Simulation summary

MgZn2P2 in P-3m1 / HSE06 / cell parameter a: 3.944 Å / c: 6.488 Å / density: 4.123 g/cc / mean distance to the closest neighbouring atom: 2.485 Å / minimum nearest-neighbour distance: 2.415 Å